crystal  symmetry  system  theory  remark  result  experiment
wolframite-type scandium orthotantalate  P2/c, monoclinic  -  PBEsol  without LO-TO splitting  maximum zone-center phonon frequency (no LO-TO splitting) 816 cm⁻¹  -
Be2CdHgSe4  I-4  -  HLE17  -  electron band mass 0.21 m_e  -
AlCuNiTa  F$\bar{4}$3m, cubic  -  PBEsol  -  atomic volume 13 Å3/atom  -
Al$_{3}$Pd$_{2}$Co  P$\bar{3}$m1, trigonal  -  LDA  -  theoretical E$_{g}$ 0.0 eV  -
Sn$_{3}$NiBa  I4mm, tetragonal  under biaxial strain of -1% in the (001) plane  SG4  -  density of electronic states g(E) within roughly 0.2 eV on either side of the Fermi level 0.343 states/eV per atom; elastic strain energy 2.065 meV atom⁻¹; ⟨σ$_{∥}$⟩ (tension positive) -1.321 GPa  -
AlInSb$_{2}$  P$\bar{4}$m2, tetragonal  under biaxial strain of +0.8% in the (001) plane  PBEsol  without LO-TO splitting  maximum zone-center phonon frequency (no LO-TO splitting) 312 cm⁻¹  -
β-dialuminium titanium pentaoxide  -  +1% axial strain in the [001] direction  PBEsol  -  atomic volume 10 Å3/atom  -
Cu$_{2}$PtSc  P4/mmm, tetragonal  external pressure of 10 GPa  r2SCAN  without LO-TO splitting  maximum zone-center phonon frequency (no LO-TO splitting) 277 cm⁻¹  -
Sn$_{2}$TiS$_{5}$Se  P3m1, trigonal  -  mTASK  -  electron band mass 0.94 m_e  -
NbTaC$_{2}$  R3m, rhombohedral  -  PBEsol  doubtful  phonon-limited basal-plane resistivity at room temperature 27.25 micro-ohm cm; phonon-limited electrical resistivity ρ$_{c}$ at room temperature 74.75 micro-ohm cm; λ 0.094; electron mean free path λ (300 K) 24.00 nm  -
YScIn2N4  P2/m  +1.2% biaxial strain in the (001) plane  HSE06  -  theoretical direct gap E$_{g}$,dir 2.999 eV  -
BiAlS3  P21/m  -  PBEsol  -  v$_{t}$ (polycrystal) 2.129 km/s; θ$_{D}$ from the mean sound velocity 248.7 K  -
Cd5S3Se2  I-4m2  -  Stillinger-Weber (force field)  -  atomic volume 26 Å3/atom  -
Zn2Sn2As3Sb  C2  -2.4% biaxial strain in the (001) plane  SG4  without LO-TO splitting  maximum zone-center phonon frequency (no LO-TO splitting) 246 cm⁻¹  -
4H-carborundum  -  starting from the P63mc structure  HLE16  -  theoretical direct gap E$_{g}$,dir 4.076 eV  SiC (cubic, F-43m): smallest direct gap 6.0 eV (300 K)
CaYAu2Ge2  P-3m1  -  PBEsol  -  formation energy per atom -0.8 eV per atom  -